Computed values

Q: What does r²SCAN give for Y<sub>2</sub>MoMnSi<sub>2</sub>C in Cm?
A: The V<sub>zz</sub> at the Mo nucleus is 7.81 ×10²¹ V/m², the EFG asymmetry parameter η at the Mo site is 0.99, the absolute value of the nuclear quadrupole coupling constant of molybdenum is 4.16 MHz, the highest NQR transition frequency for Mo is 1.10 MHz, the V<sub>zz</sub> at the Mn nucleus is -3.16 ×10²¹ V/m² and the EFG asymmetry parameter η at the Mn site is 0.79.

Q: What does r²SCAN give for ScRhSn2 in Cmcm?
A: The V<sub>zz</sub> at the Sn nucleus is 13.5 ×10²¹ V/m² and the EFG asymmetry parameter η at the Sn site is 0.58.

Q: What does r²SCAN give for NiRh<sub>2</sub>Pd<sub>2</sub> in P-3m1?
A: The V<sub>zz</sub> at the Ni nucleus is -1.86 ×10²¹ V/m², the EFG asymmetry parameter η at the Ni site is 0.00, the absolute value of the nuclear quadrupole coupling constant of nickel is 7.30 MHz, the highest NQR transition frequency for Ni is 3.65 MHz, the V<sub>zz</sub> at the Pd nucleus is 4.17 ×10²¹ V/m² and the EFG asymmetry parameter η at the Pd site is 0.00.

Task: estimate the r²SCAN result for Zr<sub>2</sub>NiSb<sub>2</sub> in P6<sub>3</sub>/mmc.
Answer: V<sub>zz</sub> at the Zr nucleus -2.70 ×10²¹ V/m², EFG asymmetry parameter η at the Zr site 0.00, absolute value of the nuclear quadrupole coupling constant of zirconium 11.5 MHz, highest NQR transition frequency for Zr 3.44 MHz, V<sub>zz</sub> at the Ni nucleus -3.92 ×10²¹ V/m² and EFG asymmetry parameter η at the Ni site 0.00